First-principles data

Compound, Symmetry, Case, Method, Remark, Formation energy [eV/atom], observed
Co₃SiGe, #187, 1/1 SL, r2SCAN+rVV10, doubtful: it includes the strain energy of another functional's geometry, -0.10, -
Co₂Pt₃Ni₃, #47, -, revPBE, doubtful: it includes the strain energy of another functional's geometry, -0.04, -
AgInTe2, I-42d, -, DFT (LDA), -, -0.21, formation enthalpy -123 kJ/mol
ZrSiN2O, Cc, -, WC, -, -1.96, -
CrSiMo₂N₄, #164, 2/2 SL, PW91, doubtful: it includes the strain energy of another functional's geometry, -0.41, -
MnP-type PdGe, Pnma, -, rSCAN, doubtful: it includes the strain energy of another functional's geometry, -0.42, -
ZrSnS₂Se₂, #17, 2/2 SL, DFT (LDA), doubtful: it includes the strain energy of another functional's geometry, -0.69, -
ordered Hf₀.₅Ti₀.₅C, #123, -, DFT-PBE, doubtful: it includes the strain energy of another functional's geometry, -0.86, -